Simulation summary

| Crystal | Symmetry | Case | Theory | Remark | Result | measured |
|---|---|---|---|---|---|---|
| orthorhombic K4Ag2SbBi | Amm2, No. 38 | neutral silver vacancy defect, periodic cell with 32 atoms | HSE | - | calculated width of the largest electronic gap close to EF 0.911 eV; calculated energy gap between occupied and unoccupied states 0.000 eV | - |
| monoclinic MnAt2 | C2/m, No. 12 | neutral astatine vacancy defect, periodic cell with 36 atoms | HSE | doubtful: differences from other cells or methods may come from unequal k-meshes, smearings or other settings | calculated width of the largest electronic gap close to EF 2.462 eV; total spin moment per cell 0.996 Bohr magnetons | - |
| orthorhombic SrYCuSe3 | Cmcm, No. 63 | substitutional zinc on the copper site, 1 of 6 replaced | HSE | - | calculated width of the largest electronic gap close to EF 1.871 eV; calculated energy gap between occupied and unoccupied states 0.000 eV | - |
| monoclinic Ga4Al3P4As3 | Cm, No. 8 | neutral oxygen interstitial defect, periodic cell with 42 atoms | LDA | - | calculated width of the largest electronic gap close to EF 1.363 eV; calculated energy gap between occupied and unoccupied states 1.363 eV | - |
| monoclinic CaMnCl6 | C2, No. 5 | - | HISS | - | calculated width of the largest electronic gap close to EF 2.297 eV; calculated energy gap between occupied and unoccupied states 2.297 eV; maximum site-projected spin moment 3.369 Bohr magnetons | - |
| Ag2CdSnSe4 | I-42m | Te substituting for Se, 1 in 20 | B1WC | - | calculated width of the largest electronic gap close to EF 0.728 eV; calculated energy gap between occupied and unoccupied states 0.728 eV | - |
| rhombohedral ZnSe | R3m, No. 160 | neutral zinc vacancy defect (site 2 of 4), periodic cell with 32 atoms | HSE | doubtful: the moment doesn't fit the electron count, so bands are partly filled on this k-mesh | calculated width of the largest electronic gap close to EF 1.923 eV; calculated energy gap between occupied and unoccupied states 0.000 eV; total spin moment per cell 0.750 Bohr magnetons; maximum site-projected spin moment 0.242 Bohr magnetons | undoped ZnSe (phase not stated): band gap = 2.7 eV (300 K, direct; zincblende and wurtzite not distinguished) |
| trigonal RaAs2O6 | P-31m, No. 162 | - | GGA-PBEsol | - | calculated width of the largest electronic gap close to EF 3.273 eV; calculated energy gap between occupied and unoccupied states 3.273 eV | - |
| monoclinic Cr2TiO4 | C2/c, No. 15 | neutral oxygen vacancy defect, periodic cell with 28 atoms | GGA-PBEsol | - | calculated width of the largest electronic gap close to EF 0.586 eV; calculated energy gap between occupied and unoccupied states 0.586 eV | - |
| ZnTe | P6422 | Be substituting for Zn, 1 in 12 | GW (G0W0@r2SCAN) | - | calculated width of the largest electronic gap close to EF 1.544 eV; calculated energy gap between occupied and unoccupied states 1.544 eV | undoped ZnTe (phase not stated): band gap = 2.25 eV (direct, mainly room-temperature values) |
| rhombohedral CdSnO3 | - | substitutional nitrogen on the oxygen site, 1 of 24 replaced | HSE | - | calculated width of the largest electronic gap close to EF 2.298 eV; calculated energy gap between occupied and unoccupied states 2.298 eV; total spin moment per cell 1 Bohr magnetons; maximum site-projected spin moment 0.737 Bohr magnetons | undoped CdSnO3 (ilmenite, R-3): band gap = 3.07 eV |
| rhombohedral Sb2STe2 | R-3m, No. 166 | substitutional germanium on the antimony site, 1 of 14 replaced | r2SCAN+rVV10 | - | calculated width of the largest electronic gap close to EF 0.297 eV; calculated energy gap between occupied and unoccupied states 0.000 eV | - |
| ordered Zr0.5Ti0.5S2 | - | substitutional niobium on the zirconium site in a sheet, 1 of 6 replaced | HSE | - | calculated width of the largest electronic gap close to EF 0.980 eV; calculated energy gap between occupied and unoccupied states 0.000 eV | - |
| α-PbO | P4/nmm | - | vdW-DF-cx | - | calculated width of the largest electronic gap close to EF 1.196 eV; calculated energy gap between occupied and unoccupied states 1.196 eV | band gap = 1.92 eV (α-PbO litharge, tetragonal) |
| Ga2MnWO8 | Cmmm | neutral H interstitial, 24-atom cell | SOGGA11-X | doubtful: the run may have ended in a false, metastable or unconverged electronic or spin state | calculated width of the largest electronic gap close to EF 4.834 eV; calculated energy gap between occupied and unoccupied states 4.834 eV; total spin moment per cell 5 Bohr magnetons; maximum site-projected spin moment 2.999 Bohr magnetons | - |
| monoclinic PtTeCl2 | P2_1/m, No. 11 | substitutional bismuth on the platinum site, 1 of 8 replaced | r2SCAN+rVV10 | - | calculated width of the largest electronic gap close to EF 0.552 eV; calculated energy gap between occupied and unoccupied states 0.552 eV | - |